Simulation summary

- the reaction CH3CH2I* → C2H5* + I* on Ni(111): optB88-vdW//rev-vdW-DF2 (remark: the same calculation in rev-vdW-DF2 missed its lab check; only an estimate, as no saddle converged) intrinsic activation energy of the surface step, from the adsorbed reactant 0.54 eV, saddle-point energy with respect to the gaseous reactant -0.57 eV
- gas-phase dissociative ionization e⁻ + SiMe2(OSiH3) → SiMe2⁺ + SiH3O + 2 e⁻: B2GP-PLYP-D3(BJ)//ωB97X-D3(BJ) (remark: not checked against measurements) thermochemical threshold Eth(0 K) 12.31 eV
- H-saturated 4H-SiC(0001) with single-bilayer steps, reaction NH2(g) + H* → NH3(g) (abstraction by a radical) at a surface C atom at a step's edge, 2.62 nm² cell: r2SCAN+rVV10 (remark: this method missed its lab check on barriers) activation energy with respect to the adsorbed reactant 0.25 eV, ΔE‡ measured from the infinitely separated reactants 0.03 eV, Eb,rev referenced to the adsorbed products 0.68 eV, overall barrier height, largest energy difference between any state and a later, higher one, counting desorption 0.25 eV
- Si dangling bond (backed by two Si and one O) with added SH near the interface of HfO2 on Si(001), 0.5 Å into the Si from interface 1, the upper (001) face of Si against HfO2: HSE06 (remark: one site in one model; the site was built around H, so may be tight; a lower structure may be missing; the passivant also bonds to other atoms; not checked against measurements) passivation reaction energy (negative if exothermic) exchanging atoms with orthorhombic S8 and H2 molecules (Fermi level at mid-gap of Si) -1.57 eV, energy of the passivation reaction consuming H2S and liberating 1/2 H2, for a Fermi level in the middle of the Si gap (negative values exothermic) -1.14 eV
- gaseous SbI2, name: antimony diiodide: ωB97M-V//ωB97X-D3(BJ) (remark: not checked against measurements; probably a little low, as the bonds to iodine come out too short) electron affinity at the fixed neutral geometry 1.94 eV
- orthorhombic Ni3Sn (Pmmn), with the a axis shorter than b: LAK (remark: not checked against measurements) ρ₀λ product along a (constant mean free path approximation) 8.91 ×10⁻¹⁶ Ω m², b-axis ρ₀λ figure of merit in the constant-mean-free-path approximation 12.8 ×10⁻¹⁶ Ω m², product of bulk resistivity and electron mean free path for current along c, with constant mean free path 9.76 ×10⁻¹⁶ Ω m², direction-averaged ρ₀λ product (constant mean free path approximation) 10.2 ×10⁻¹⁶ Ω m²
- bare Mo(110), reaction MoO2(acac)2 → C10H13MoO6* + H* (by C-H scission; MoO2(acac)2 = bis(acetylacetonato)dioxomolybdenum) at a full inhibitor layer of acetic acid (bound by AcOH → C2H3O* + O* + ½ H2; 3.9 per nm²), 1.54 nm² cell: r2SCAN+rVV10 dTS(C–H), reacting atoms 1.68 angstrom, dTS(H–Mo), reacting atoms 1.80 angstrom, dTS(C–Mo), reacting atoms 2.49 angstrom
- clean Y2O3(111) surface of the bixbyite phase, reaction Y* + 3 Hacac(g) → Y vacancy holding 3 H + Y(acac)3(g) at a top Y atom (originally bonded to 5 O), 1.94 nm² cell: r2SCAN+rVV10 (remark: this method missed its lab check on which materials etch) overall reaction energy per atom removed -1.65 eV
- shorted BaTiO3 FeCAP (P4mm phase, (001) orientation) with SrO-terminated SrRuO3(001) on both sides, 17 cation planes thick, ending in TiO2, at -1% biaxial strain, cubic perovskite SrRuO3 strained to fit the film, abrupt single-domain model: TASK on r2SCAN+rVV10 geometries (remark: the same calculation in r2SCAN+rVV10 missed its lab check; sensitive to spin; a band edge is near the Fermi level in r2SCAN+rVV10, so carriers may spill into the film; includes any change in the interface's bonding) electron barrier change ΔΦn upon polarization switching (away from the electrode minus toward it) 1.10 eV
- monoclinic O2Zr, Fe_Zr defect, charge -1, spin 5/2, about C1 symmetry, nucleus: O with 2 Zr at 2.03 to 2.04 Å and 1 Fe at 2.05 Å, 2.05 Å from the atom with the most spin: DD-PBE0 on HSE06 geometries ¹⁷O Fermi contact term -11.2 MHz, electron–nuclear dipolar coupling constant T for ¹⁷O (A∥ = A_iso + 2T) -3.59 MHz, eQV_zz/h at the ¹⁷O nucleus -1.17 MHz, net spin within the atom's Voronoi cell 0.125 electrons
- amorphous-phase HfO2, θ(F) = 6.7 nm⁻², reaction Hf* + 4 F* + NH3(g) → Hf vacancy + HfF4(NH3)(g) at a top Hf atom (originally bonded to 5 F and 1 O), 1.19 nm² cell: r2SCAN+rVV10 (remark: not checked against measurements; one patch of a glass that a learned potential made; the surface is metastable, as it has a lower form) overall reaction energy per atom removed 3.19 eV
- P2 adsorbed on Ir(111): rev-vdW-DF2 net atoms-in-molecules (AIM) charge of the adsorbate 0.39 e, adsorption-induced work function shift Δφ for a surface area of 1.03 nm² per adsorbate -0.27 eV, ω_max of the adsorbate (harmonic) 361 cm^-1
- RuAl (CsCl prototype), Σ3 (112)[1-10] symmetric tilt grain boundary, Al on Ru site, substituting on the most open Ru site, one antisite atom per 0.87 nm²: r²SCAN (remark: not checked against measurements; the host has moments that may be an artifact) bulk-to-segregation-site energy difference for the solute, substitutional in bulk RuAl as reference (negative = exothermic segregation) -0.25 eV
- LaPt2Ge2 (P4/nmm), r2SCAN structure: PBEsol + Boltzmann transport with a constant relaxation time (remark: the same calculation in r2SCAN missed its lab check on Hall coefficients for a constant mean free path; so anisotropic that a polycrystal's value can lie far from the mean) ordinary Hall coefficient for B ∥ a and ωcτ ≪ 1 at 295 K (RH < 0 for electrons) 3.31 ×10⁻¹⁰ m³/C, low-field ordinary Hall coefficient RH at 295 K for B ∥ c -0.903 ×10⁻¹⁰ m³/C, directionally averaged low-field Hall coefficient R0 at T = 295 K 1.91 ×10⁻¹⁰ m³/C
- low-k organosilicate glass (SiCOH) with a 2:3 CH3:Si ratio (Si27C18O45H54 supercell), one NH3 molecule, at one cell's bottleneck, centred 1.82 Å from the nearest atom of the undisturbed glass, closest contact H to H 2.22 Å: r2SCAN on r2SCAN+rVV10 geometries (remark: not checked against measurements; the glass is a bond-switching model) activation energy for permeation, from the gas phase to the top of the easiest path through the glass 0.07 eV, migration energy Em (deepest site to the peak of the lowest-barrier path across the glass) 0.32 eV
- amorphous multicomponent oxide with In, Ga and Zn cations in a mole ratio of 2:1:1, Zn atom (bonded to 4 O at 1.96 to 2.06 Å), defect-free, quenched sample 7: r2SCAN with semicore states (remark: such values missed their lab check; a learned potential made the glass) ⁶⁷Zn quadrupolar coupling constant C_Q -19.9 MHz
- gas-phase reaction BCl3 + HF → BFCl2 + HCl: transition-state theory on r2SCAN-D4//PBE0-D3(BJ) (remark: not checked against measurements; the barrier from the reactants' complex may be much higher) log10 of the pseudo-first-order rate constant in s⁻¹ at 100 Pa of co-reactant and 200 °C -2.1, log10 of the pseudo-first-order rate constant in s⁻¹ at 100 Pa of co-reactant and 300 °C -1.2, log10 of the pseudo-first-order rate constant in s⁻¹ at 100 Pa of co-reactant and 400 °C -0.5
- Hf4Al3 (P6/mmm), r2SCAN structure: LAK + Boltzmann transport with a constant relaxation time (remark: the same calculation in r2SCAN missed its lab check on Hall coefficients for a constant mean free path; the mean Hall coefficient's sign depends on the scattering that is assumed; so anisotropic that a polycrystal's value can lie far from the mean) ordinary Hall coefficient for B ∥ a and ωcτ ≪ 1 at 295 K (RH < 0 for electrons) 5.34 ×10⁻¹⁰ m³/C, low-field ordinary Hall coefficient RH at 295 K for B ∥ c -22.2 ×10⁻¹⁰ m³/C, directionally averaged low-field Hall coefficient R0 at T = 295 K -3.82 ×10⁻¹⁰ m³/C
- hexagonal GaN (P6_3mc), As_Ga at the (0001) I2 stacking fault, charge 0: r²SCAN (remark: not checked against measurements) ΔE_seg (site adjacent to the fault plane, nearest position, negative = segregation favored) -0.088 eV, change in fault energy per 1% of sites, estimated for a dilute random solid solution -0.7 mJ/m²
- cubic Si (Fd-3m), in tension along [111], other stresses relaxed: r²SCAN transverse strain ε_[1-10] under an applied tensile strain of 15% -1.5 %, transverse strain ε_[1-10] under an applied tensile strain of 17.5% -1.6 %, transverse strain ε_[1-10] under an applied tensile strain of 20% -1.7 %, transverse strain ε_[1-10] under an applied tensile strain of 22.5% -1.8 %
- Si DB backed by three N atoms near the interface of Si3N4 with the polar faces of Al0.25Ga0.75N, 1.0 Å into the amorphous Si3N4 from interface 2, the N face, (000-1), of Al0.25Ga0.75N against Si3N4: HSE06 (remark: one site in one model; this method missed its lab check) ε(+1/0) − E_VBM, Al0.25Ga0.75N 3.23 eV, Ec − E(+1/0), Al0.25Ga0.75N 0.49 eV, (+1/0) charge transition level above the a-Si3N4 VBM 2.70 eV, separation between the amorphous Si3N4 conduction-band edge and the +1/0 trap level, EC − Et 1.75 eV, ε(0/-1) − E_VBM, Al0.25Ga0.75N 3.44 eV, Ec − E(0/-1), Al0.25Ga0.75N 0.28 eV
- AlN, P_i defect: r2SCAN with HSE06 band edges (remark: a lower state may be missing; the host's gap may be too narrow) transition level ε(+1/0) measured from the VBM 2.52 eV, transition level ε(+1/0) measured down from the CBM 3.08 eV, transition level ε(0/-1) measured from the VBM 3.57 eV, transition level ε(0/-1) measured down from the CBM 2.03 eV
- Si-O bond breaking in silicon oxynitride (modeled by the cluster Si(NH2)3-OSiH3) by H2O with assistance from H3PO4 in aqueous solution, 3 further explicit waters, etchant at 1 mol/L, associative path: PBE0-D3(BJ)/SMD//B3LYP-D4 (remark: this method missed its lab check; the change with temperature is unreliable; probably overstates the barrier, as another protonated group would leave first) log10 of the reaction rate per bond in 1/s from the Eyring equation at 80 °C with 1 M etchant -1.7, log10 of the reaction rate per bond in 1/s from the Eyring equation at 160 °C with 1 M etchant 1.0
- O dangling bond (backed by one Si) near the interface of SiO2 on Si(001), 3.8 Å into the amorphous SiO2 from interface 1, total charge 0, reaction: O-H → bare O + H on a nearby anion: RPBE + transition-state theory with a kT/h prefactor (remark: one path at one site in one model; a route with other bond changes is lower; not checked against measurements) decadic logarithm of the forward rate constant in 1/s, corrected for zero-point energy, at 125 °C -16.7, decadic logarithm of the forward rate constant in 1/s, corrected for zero-point energy, at 400 °C -4.4, log10 of the ZPE-corrected reverse rate constant in s⁻¹ at 125 °C 10.1, log10 of the ZPE-corrected reverse rate constant in s⁻¹ at 400 °C 11.5
- the reaction NO* → N* + O* on Al/Rh-terminated RhAl(110): optB88-vdW//rev-vdW-DF2 (remark: the same calculation in rev-vdW-DF2 missed its lab check) intrinsic activation energy of the surface step, from the adsorbed reactant 0.29 eV
- amorphous Si3N4 surface with 4.3 NH2 nm⁻² and 4.3 NH nm⁻², HfCl4 adsorbed on a full inhibitor layer of butyltrihydroxysilane (bound by Si(nBu)(OH)3 + NH2* → SiC4H11O3* + NH3; 3.4 per nm²), less one molecule per cell,, 1.16 nm² cell, gas at 10 Pa: transition-state theory on r2SCAN+rVV10 (remark: not checked against measurements; one patch of a glass that a learned potential made; the reference layer relaxed to a lower form; the slab has a lower form; with estimated vibrations) log10 of the equilibrium fractional coverage by the intact molecule at 250 °C, ignoring reactions 0.0
- InGaZnO4 in a low-density amorphous state at 4.75 g/cm³, O atom (neighbours Ga at 1.84 Å (which has 4 O), In at 2.17 Å (5 O), In at 2.27 Å (4 O); 3.09 Å from the defect) at an O vacancy (charge +1; the missing O was bonded to 3 In and 1 Ga; nearest metals In at 2.0 Å, In at 2.3 Å, In at 2.5 Å, Ga at 2.7 Å and Zn at 3.5 Å): LAK on r2SCAN geometries (remark: a learned potential made the glass; this form is never the stable one in HSE06) s-channel spin population in the atom's projector augmented-wave sphere 0.010 electrons, l = 1 projected spin population in the atom's PAW augmentation sphere 0.056 electrons
- gaseous GeF(NH2), name: amidofluorogermanium: ωB97X-D3(BJ) Hirshfeld charge on Ge 0.36 e, Hirshfeld charge on F -0.28 e, Hirshfeld charge of the amido ligand -0.09 e
- bare NiAl(110), Si atom (bonded to F and 3 C) of intact adsorbed SiMe3F, coverage 1.08 per nm²: r2SCAN ΔSCF on r2SCAN+rVV10 geometries (remark: not checked against measurements; the hole is probably overscreened in this small cell) core-level Si 2p3/2 binding-energy shift (relative to Si bonded to F and 3 C in gaseous SiMe3F, after adding the adsorbate-free surface's work function) -0.01 eV, final-state (screening) part of the Si 2p3/2 shift (relative to Si bonded to F and 3 C in gaseous SiMe3F, after adding the adsorbate-free surface's work function) -1.59 eV
- gas-phase dissociative ionization e⁻ + RhCp(CO)(PMe3) → RhCp(PMe3) + CO⁺ + 2 e⁻: ωB97M-V//ωB97X-D3(BJ) (remark: not checked against measurements; a ground state's spin is unsure) thermochemical threshold Eth(0 K) 16.55 eV
- H-passivated Si0.5Ge0.5(100)-2×1 (one H on every dimer atom) after an uptake of 2.4 HCl/nm², recoil ejection of GeH2 from the surface, kick along the outward normal to the group GeH2 as a whole, which has 2 Ge-Ge bonds to the surface and whose Ge lies 3.11 Å below the highest atom, 1.22 nm² cell at 0 K: r²SCAN (remark: not checked against measurements) energy to remove a neutral GeH2 fragment to infinity without any relaxation 4.25 eV
- SiBrI_ads → SiI_ads + Br_ads on silicon-terminated TaSi2(10-12): harmonic transition-state theory on r2SCAN+rVV10//rev-vdW-DF2 (remark: the same calculation in rev-vdW-DF2 missed its lab check on barriers) 200 °C forward rate constant, log10(k/s⁻¹) 10.2, 300 °C forward rate constant, log10(k/s⁻¹) 10.6, 400 °C forward rate constant, log10(k/s⁻¹) 10.9, 300 °C reverse rate constant per site at unit coverages, log10(k/s⁻¹) 2.8